When Al diffusion along the Σ19 (116)[1-10] symmetric tilt grain boundary in bcc Mo is calculated with PBEsol (remark: the same calculation in r2SCAN missed its lab check; may depend on the cell's width; a lower path may exist), the Ea along [33-1], with any defect formation energy included is 3.32 eV, the activation energy in the easiest direction minus the bulk value is -2.81 eV and the Qgb,min − Q_bulk + E_seg is -3.40 eV.

When a Ga atom (neighbours O at 1.85, 1.88, 1.92 and 2.19 Å; H at 1.61 Å; nearest metal Ga at 2.86 Å; 1.61 Å from the defect) at an O vacancy holding two H (charge 0; as two H on metals; the missing O was bonded to 2 Ga and 1 Zn; nearest metals Ga at 1.8 Å, Ga at 1.9 Å, Zn at 2.4 Å, Zn at 2.6 Å and Ga at 3.4 Å) in amorphous gallium zinc oxide with an atomic Ga:Zn ratio of 1:1 is calculated with r2SCAN (remark: not checked against measurements; a learned potential made the glass; includes a lasting rearrangement of the glass; with the core hole its sign may differ), the initial-state Ga 1s binding energy relative to the average for gallium in the defect-free film is 0.20 eV and the change in the atom's initial-state Ga 1s binding energy on introducing the defect is 0.08 eV.

When chlorine loss from adsorbed SiCl₂CH₂CHCH₂ (SiCl₂CH₂CHCH₂* → SiClCH₂CHCH₂* + Cl*) on the Ni/Si-terminated NiSi(010) slab with bulk axes b < a < c is calculated with r²SCAN+rVV10//rev-vdW-DF2 (remark: not checked against measurements), the reaction energy with each species adsorbed separately is -0.17 eV.

When the aqueous 1:1 reaction between [Ge(OH)₆]²⁻ and neutral C₂H₄O₃ yielding [Ge(C₂H₂O₃)(OH)₄]²⁻ with loss of 2 H₂O (ligand, in any protonation state: glycolate) is calculated with r²SCAN-D4/SMD//B3LYP-D4 with no outer waters (remark: not checked against measurements, and ωB97M-V/SMD's mean absolute error on binding constants is 9.3 log units), the common logarithm of the reaction equilibrium constant at 25 °C is 15.2.